Q: What does HSE06 give for Fe3Cu4 in #146?
A: The net magnetization is 1.32 μ_B/atom.

Task: estimate the r2SCAN-L result for Zr3IrCo2 in #164.
Answer: net magnetization 0.45 μ_B/atom

Task: estimate the PBEsol result for TmCsTe2 in #166.
Answer: net magnetization 0.44 μ_B/atom

Task: estimate the HSE06 result for Mg3ZnV2O8 in R-3m (-1.2% uniaxial strain along [0001]).
Answer: net magnetization 0.14 μ_B/atom